First-principles data

(110)-oriented Sr2RuH6 surface (space group Fm-3m), 10.6 Å film by DFT (PBEsol) -> electron affinity χ 2.05 eV
(11-20)-oriented InGaP2 surface (space group R-3m), 6.0 Å film by WC -> electron affinity χ 4.61 eV
Ba2AuSb (space group Fm-3m), (110) surface, 5.7 Å film by PBEsol+D3 -> electron affinity χ 2.61 eV
(10-10)-oriented Sr2MgS3 surface (space group P-3m1), 14.0 Å film by r2SCAN+D3(BJ) -> electron affinity χ 2.46 eV
SnPtS2Se2 (space group C2/m), sheet, 1 layer by DFT-LDA (remark: doubtful) -> electron affinity χ 4.88 eV
(010)-oriented TiVO4 surface (space group P2_1/m), 9.2 Å film by HISS -> electron affinity χ 4.08 eV
(0001)-oriented NiGeO3 surface (space group R-3), 13.6 Å film by HISS -> electron affinity χ 1.59 eV
Ba2CdP2 (space group Cmc21), (100) surface, 4.4 Å film by hybrid DFT (HSE06) -> electron affinity χ 1.24 eV